Simulation summary

AcIr₂ in Fd3̄m, no. 227 / r2SCAN meta-GGA / calculated density 16.87 g/cc / formation energy with respect to competing phases -90 meV atom⁻¹ / cohesive energy of the solid 6.54 eV atom⁻¹ / total DOS at the Fermi energy 0.32 per eV per atom
NbI₂Cl in C2/m, no. 12 / r²SCAN+D4 / calculated density 5.00 g/cc / formation energy with respect to competing phases 47 meV atom⁻¹
Sc₃PtAu₃Al₂ in Amm2, no. 38, nonmagnetic calculation / r2SCAN meta-GGA / calculated density 9.83 g/cc / cohesive energy of the solid 4.85 eV atom⁻¹ / total DOS at the Fermi energy 0.67 per eV per atom
Be7Se2Br10 in C222 / DFT (PBE) / calculated density 3.82 g/cc / formation energy with respect to competing phases 58 meV atom⁻¹ / cohesive energy of the solid 3.31 eV atom⁻¹
CsSbCl₆ in R3̄, no. 148 / DFT (PBE) / calculated density 2.79 g/cc / formation energy with respect to competing phases 14 meV atom⁻¹ / cohesive energy of the solid 2.61 eV atom⁻¹
NaCo₂O₃(OH) in P2₁/m, no. 11 / r2SCAN meta-GGA / calculated density 5.04 g/cc / formation energy with respect to competing phases 0 meV atom⁻¹ / cohesive energy of the solid 4.44 eV atom⁻¹
K2Na3Te3 in I4/m / r²SCAN+rVV10 / calculated density 3.49 g/cc / formation energy with respect to competing phases 40 meV atom⁻¹ / cohesive energy of the solid 2.68 eV atom⁻¹
NaMg₄Ag₅ in P4/m, no. 83, nonmagnetic calculation / r2SCAN meta-GGA / calculated density 5.83 g/cc / cohesive energy of the solid 2.37 eV atom⁻¹ / total DOS at the Fermi energy 0.282 per eV per atom
low-temperature Ni₃Sn₂ / DFT (PBE) / calculated density 8.94 g/cc / formation energy with respect to competing phases -25 meV atom⁻¹ / cohesive energy of the solid 4.37 eV atom⁻¹ / total DOS at the Fermi energy 0.65 per eV per atom
Sr2WO4F2 in P-1 / r2SCAN meta-GGA / calculated density 5.50 g/cc / formation energy with respect to competing phases 32 meV atom⁻¹ / cohesive energy of the solid 6.05 eV atom⁻¹
NaCuF₄ in Cmc2₁, no. 36 / r²SCAN+rVV10 / calculated density 3.73 g/cc / formation energy with respect to competing phases -1 meV atom⁻¹ / cohesive energy of the solid 3.65 eV atom⁻¹
Ni₂CoSiS₄ in C2, no. 5 / r2SCAN meta-GGA / calculated density 4.11 g/cc / formation energy with respect to competing phases 69 meV atom⁻¹ / cohesive energy of the solid 4.33 eV atom⁻¹